Calculated properties

A neutral Ga vacancy in Ga2BiSbO8 [Cmmm] (48-atom cell, from the pure elements) was studied in PBEsol, where its formation energy equals 10.40 eV.
Within r2SCAN+rVV10, a sheet of PbCdSn2S4 [Pm] (2 layers) (remark: doubtful) is found to have an ionisation energy of 2.98 eV.
The (100) surface of PbO [P212121] (7.9 Å film) was studied in r2SCAN, where its surface energy γ equals 0.33 J m⁻².
Within vdW-DF-C09, a 2D slab of VTe₃ [P2₁/m] (2 layers) is found to have an average DOS within approximately ±0.2 eV of the Fermi level of 0.620 states/eV per atom, a spin polarization P close to the Fermi level of 31.73 % and a maximum site-projected spin moment of 0.719 μ_B.
Within rev-vdW-DF2, ThSi2-type YSi₂ [I4₁/amd] is found to have an average DOS within approximately ±0.4 eV of the Fermi level of 0.440 states/eV per atom.
MoW₂Nb₂Ta [Amm2] was studied in HSE06, where its average DOS within approximately ±0.2 eV of the Fermi level equals 0.564 states/eV per atom.
V₃NbO₁₀ [Pm] was studied in r2SCAN+rVV10, where its orientationally averaged effective hole mass (harmonic average) equals 2.074 m0.
Y2PdAs2 [P63mc] was studied in PBEsol, where its formation energy equals -1.35 eV atom⁻¹.